First-principles data

## bare monoclinic ZrO2(001), ordered monolayer of the carboxylic acid C5H10O2 (R-COOH → RCOO* + H*, R = butyl, H* on a surface anion), 2.48 molecules per nm², 2 per cell
rev-vdW-DF2 results
remark: this kind of calculation missed its lab check; includes a rearrangement of the surface
monolayer thickness (top atom of the uncoated surface to top atom of the molecules, excluding H): 4.3 angstrom